Simulation summary

When a Co-for-Ni substitution (site 4 of 6) in Mn4FeNi15 (P4/mmm) (3.33% Co) is calculated with BEEF-vdW (remark: doubtful: differences from other cells or methods may come from unequal k-meshes, smearings or other settings), the net spin magnetization integrated over the cell is 48.07 Bohr magnetons. When TiNi7 (P-6m2) is calculated with GAM, the DOS within ~0.4 eV of E_F is 1.242 states/eV per atom, the spin polarisation near the Fermi level is -48.00 % and the largest single-site spin moment (m_max) is 0.631 Bohr magnetons.